First-principles data

1. the reaction CH3OH* → CH3O* + H* on Mo(321) precovered with 1.8 acac per nm², 1.67 nm² cell, acac: acetylacetonate: rev-vdW-DF2 (remark: this method missed its lab check on clean surfaces' barriers; the layer has a lower arrangement that the search missed; any barrier to entering the layer is left out) transition-state energy relative to the gas-phase reactant -0.75 eV